Calculated properties

Crystal; Space group; Functional; Result
KNaSi₂O₅; P2₁/c, No. 14; r²SCAN; elastic constant (C46) 0.6 GPa
C₂H₃CuN₄S; P2₁/c, No. 14; r²SCAN+rVV10; elastic constant (C46) 6.1 GPa
Ga₂Se₃; P6₁22, No. 178; r²SCAN+rVV10; "elastic constant (C11) 81.2 GPa; elastic constant (C12) 29.9 GPa; elastic constant (C13) 16.7 GPa; elastic constant (C33) 58.4 GPa; elastic constant (C44) 18.9 GPa"
TaVB₂; Amm2, No. 38; r²SCAN; "elastic constant (C44) 228 GPa; elastic constant (C55) 219 GPa; elastic constant (C66) 278 GPa"